DFT results

When hexagonal Fe9Mn3B2P4 (P-62m) is calculated with PBE, the net magnetic moment μ is 1.38 μ_B/atom.